Calculated properties

Q: What does HSE06 hybrid DFT give for a Ti_Y center (site 1 of 2) in GaY6Te5 (space group C2/m) (1-in-18 replacement)?
A: The DOS within ~0.4 eV of EF is 0.346 states/eV per atom, the degree of spin polarisation around EF is -0.02 %, the M_tot per cell is 1.78 Bohr magnetons and the maximum site-projected spin moment is 1.641 Bohr magnetons.